Calculated properties

thermal ALD cycle Pt(CH2CHCH2)2/purge/NH3/purge/H2/purge for Pt growth on Pt(111), doses: 10 Pa for 2 s then 100 Pa for 10 s then 100 Pa for 10 s, with 5 s purges by a mean-field microkinetic model on RPBE//rev-vdW-DF2 (worse than guessing on published processes) (remark: this model missed its lab check; the precursor already loosens a ligand as it lands; the model has no sink for the precursor's carbon, so any that stays limits growth; self-limited growth) => net growth per cycle (GPC) of Pt at 100 °C 2.5 atoms/nm²